Computed values

crystal, space group, system, theory, remark, result
gas-phase reaction Ni2Cl4 → 2 NiCl2, -, -, PBE0-D3(BJ), not checked against measurements; a ground state's spin is unsure, enthalpy change of dissociation at 298 K 131.2 kJ/mol; reaction entropy ΔS at T = 298 K and p = 1 bar 146 J/(mol K)
N-Ga3 dangling bond near the polar GaN/Si₃N₄ interfaces, -, "1.0 Å deep in GaN, interface 2, N-face (0001̄) GaN/Si₃N₄", HISS, one site in one model; shallow levels aren't counted; the defect moves or rebonds away from this site, "stable charge state at the VBM of GaN 1 e; favored charge state under n-type-limit conditions, E_F = E_C of GaN -1 e"
bare TiN(100) versus amorphous SiO₂ with 4.1 OH per nm², -, "initial uptake of MoCl5 after the inhibitor trimethoxy(phenyl)silane (100 Pa; a layer with a one-molecule gap in each cell wherever it stays), precursor partial pressure 10 Pa", transition-state theory on optB88-vdW//r²SCAN+rVV10 (no better than guessing on published processes), "r2SCAN+rVV10 missed its lab check on sticking probabilities; first steps on ideal surfaces, not a film's selectivity; one patch of a glass that a learned potential made; the slab has a lower form; this approach missed its lab check on selectivity", "log₁₀ of the uptake selectivity ratio, TiN(100) over SiO₂, at 250 °C 3.1"
"Mo(CH₂CHCH₂)₄/O₂ process for Mo, Mo(CH₂CHCH₂)₄(g) + 12 O₂(g) → Mo(s) + 12 CO₂(g) + 10 H₂(g)", -, -, r²SCAN+rVV10//rev-vdW-DF2, "this method missed its lab check, putting depositions too far uphill", "electronic reaction energy ΔE_r -46.57 eV; free energy change of the reaction at 200 °C, 1 bar of each gas -53.14 eV; free energy change of the reaction at 300 °C, 1 bar of each gas -54.20 eV; free energy change of the reaction at 400 °C, 1 bar of each gas -55.29 eV"
BH₃* decomposition to BH₂* and H* on the (0001) face of ruthenium carrying 2.5 acetylacetonate groups per square nanometer, -, "1.59 nm² cell, acac: acetylacetonate", rev-vdW-DF2, not checked against measurements, reaction energy for separately adsorbed reactants and products 0.35 eV
gas-phase dissociative electron attachment e⁻ + HfF3(NMe2) → HfF3⁻ + NMe2, -, -, PBE0-D3(BJ)//ωB97X-D3(BJ), not checked against measurements, thermochemical threshold E_th(0 K) 2.85 eV
cubic Al₃Sc, Pm3̄m, "substitutional Ga on the Al site (Ga_{Al}), chemical potentials bounded by the elemental phases or spontaneous vacancy formation, competing compounds not considered", optB86b-vdW on r²SCAN geometries, not checked against measurements, heat of solution of bulk gallium at the Al-rich limit -0.06 eV; heat of solution of bulk gallium at the Sc-rich limit -0.70 eV
gas-phase ion-pair formation e⁻ + AlCpH2 → AlH2⁺ + Cp⁻ + e⁻, -, -, B2GP-PLYP-D3(BJ)//ωB97X-D3(BJ), not checked against measurements, thermochemical threshold E_th(0 K) 8.60 eV